First-principles data

4H-SiC, V_C-H_i associate, on the hexagonal site of C, net spin 1 μB at charge +2 and 0 μB at charge +1, in a metastable form at charge +1 / DD-r2SCAN (remark: one charge is never the lowest (negative U); such values missed their lab check) / relaxation energy (charge +2, from the geometry of charge +1): 0.71 eV / Huang Rhys factor (charge +2, from the geometry of charge +1): 16 / effective phonon energy (charge +2, along the +2/+1 configuration coordinate): 40 meV / relaxation energy (charge +1, from the geometry of charge +2): 0.64 eV / Huang Rhys factor (charge +1, from the geometry of charge +2): 14 / effective phonon energy (charge +1, along the +2/+1 configuration coordinate): 42 meV